DFT results

When Y4As2SbBi (P2/m, no. 10) is calculated with DFT (PBEsol), the enthalpy of formation is -1.31 eV/atom. When MgPb4Se5 (C2/m, no. 12) is calculated with DFT (PBEsol), the enthalpy of formation is -0.66 eV/atom. We ran r2SCAN meta-GGA on InAlGa3Sb5 (Cm, no. 8) and found that its enthalpy of formation is -0.23 eV/atom. We ran mBEEF on W4C3Si (P63/mmc, no. 194) and found that its enthalpy of formation is 0.32 eV/atom.